Computed values

crystal  system  method  remark  decrease in the lattice contribution to the thermal conductivity at 300 K [%]  defect-induced thermal resistivity at 300 K [m K/kW]
rock-salt MgO  Ti(Mg), charge state +2, free-carrier scattering neglected, defect concentration 1 × 10²⁰ cm⁻³  r²SCAN + T-matrix and Boltzmann transport  this method missed its lab check on dopants that give free carriers; the defect's scattering is probably a little low  17  3.9